Calculated properties

When Na2InPuBr6 (R3, No. 146) is calculated with r2SCAN+U, the number of 4p electrons per bromine atom in filled states is 5.5 and the occupied Br 4p band centre relative to the VBM is -2.27 eV.
We ran r2SCAN+U on LaCeAl2O6 (R32, No. 155) and found that its Ce magnetic moment is 0.95 μB.
When K2SnTe3 (Cmce, No. 64) is calculated with r2SCAN+rVV10, the ΔE(VB1–VB2) is 0.00 eV.
We ran r2SCAN + SOC on Cs4Y3ScSe8 (R-3m, No. 166) and found that its SOC-induced split-off energy of the valence band is 0.41 eV, its spin-splitting energy ΔE (VB) is 0.00 meV, its valence-band linear Rashba/Dresselhaus spin-splitting coefficient is 0.00 eV Å, its energy separation of the spin-split conduction bands is 0.00 meV and its conduction-band spin-splitting constant α is 0.00 eV Å.
We ran r2SCAN+U+rVV10 on CdInVCl6 (C2, No. 5) and found that its hole effective mass at 5° from the normal to the ab plane is 0.67 mₑ, its effective hole mass along a direction 5° from the a axis is 1.0 mₑ and its b-axis hole mass m_h,b is 2.6 mₑ.
We ran r2SCAN meta-GGA on RhGe4 (P3_121, No. 152) and found that its interband imaginary permittivity ε″ at 3 eV is 26 and its interband imaginary permittivity ε″ at 5 eV is 12.
When LuZrF7 (P2_1, No. 4) is calculated with r2SCAN meta-GGA, the electron band mass is 4.20 mₑ.
When Sr2Pd2Ge3 (Cmcm, No. 63) is calculated with r2SCAN meta-GGA, the interband imaginary permittivity ε″ at 3 eV is 12 and the interband imaginary permittivity ε″ at 5 eV is 6.3.
When Mg2Ru5AlP2 (P4/mbm, No. 127) is calculated with r2SCAN meta-GGA, the compression modulus is 187 GPa.
When Sr4Ge5Si2 (P2/m, No. 10) is calculated with r2SCAN meta-GGA, the abs. cross section per particle volume (small sphere in water, 400–700 nm) is 14 μm²/μm³ and the abs. cross section per particle volume (small sphere in water, 700–1350 nm) is 8.9 μm²/μm³.
We ran r2SCAN meta-GGA on Mg14ZrZn (P-6m2, No. 187) (remark: metallic, and in good metals electrons carry most of the heat) and found that its bulk-to-shear modulus ratio is 1.96, its P-wave velocity V_P is 5.63 km s⁻¹, its shear sound velocity is 3.10 km s⁻¹, its Debye sound velocity v_D is 3.46 km s⁻¹, its Debye temperature is 368 K and its minimal lattice thermal conductivity (k_min) is 0.84 W/m·K.
When C14H22N8O12 (P-1, No. 2) is calculated with HSE06 hybrid DFT, the calculated minimum vertical gap between the valence and conduction bands is 4.37 eV and the bandgap calculated with spin–orbit coupling (SOC) is 4.37 eV.
When Sc2Rh3Sn (P-3m1, No. 164) is calculated with r2SCAN meta-GGA, the (ρλ)_max (worst transport axis) is 18.4 ×10⁻¹⁶ Ω m² and the transport spin polarization is 26 %.
When Ca2IrBiN (P4/mmm, No. 123) is calculated with r2SCAN meta-GGA, the D(E_F) with spin-orbit interaction is 0.47 per eV per atom.
When Rh3Pt4Cu2 (C2/m, No. 12) is calculated with r2SCAN meta-GGA, the interband imaginary permittivity ε″ at 0.5 eV is 156, the interband imaginary permittivity ε″ at 0.75 eV is 103, the interband imaginary permittivity ε″ at 1 eV is 85, the interband imaginary permittivity ε″ at 1.25 eV is 77, the interband imaginary permittivity ε″ at 1.5 eV is 60 and the interband imaginary permittivity ε″ at 2 eV is 30.
We ran r2SCAN meta-GGA on Li2Sr2PuN4 (C2/m, No. 12) and found that its energy separation to the next valence band of the same spin is 0.52 eV.
We ran r2SCAN+rVV10 on SbN2Te2 (C2/m, No. 12) and found that its D(E_F) with spin-orbit interaction is 0.39 per eV per atom.
We ran r2SCAN+U on Bi2FeIrO8 (Cmmm, No. 65) and found that its Fe magnetic moment is 3.93 μB and its Ir magnetic moment is -0.53 μB.
When Mg2Ag7ZnSb2 (Cmmm, No. 65) is calculated with r2SCAN meta-GGA, the D(E_F) with spin-orbit interaction is 0.31 per eV per atom.
We ran r2SCAN+rVV10 on C6H4N2O2S3 (P2_1/c, No. 14) and found that its number of 2p electrons per carbon atom in filled states is 2.8, its occupied C 2p band centre relative to the VBM is -4.47 eV, its number of 1s electrons per hydrogen atom in filled states is 0.7, its occupied H 1s band centre relative to the VBM is -6.13 eV, its number of 2p electrons per oxygen atom in filled states is 4.8 and its occupied O 2p band centre relative to the VBM is -3.24 eV.
We ran r2SCAN meta-GGA on ordered Ba0.5Sr0.5Rh2Sn (P-6m2, No. 187) and found that its wavelength of the reflectance dip is 510 nm and its dip reflectance is 45 %.
We ran r2SCAN+rVV10 on ordered CsSn0.25Ge0.75Cl3 (Im-3m, No. 229) and found that its electron band mass is 0.31 mₑ.
When Ba4YPd3O12 (R-3m) is calculated with r2SCAN meta-GGA, the calculated bandgap is 0.00 eV.
We ran r2SCAN+rVV10 on Rb2CuVTe4 (Fddd, No. 70) and found that its number of 4p electrons per rubidium atom in filled states is 6.0, its occupied Rb 4p band centre relative to the VBM is -11.25 eV, its number of 3d electrons per copper atom in filled states is 9.8, its occupied Cu 3d band centre relative to the VBM is -2.43 eV, its number of 3d electrons per vanadium atom in filled states is 3.9 and its occupied V 3d band centre relative to the VBM is -1.89 eV.